We ran DFT (r2SCAN) on orthorhombic WSeS (#58) and found that its net spin moment is 0.00 Bohr magnetons per atom.
We ran DFT (r2SCAN) on tetragonal NbAg (#129) and found that its net spin moment is 0.00 Bohr magnetons per atom.
We ran r2SCAN+U on orthorhombic Co8(TeO4)(SO4)7 (#35) and found that its net spin moment is 0.00 Bohr magnetons per atom.
When monoclinic K2Dy2Cu4Sc2S9 (#12) is calculated with DFT (r2SCAN) (remark: 4f moments left out), the net spin moment is 0.00 Bohr magnetons per atom.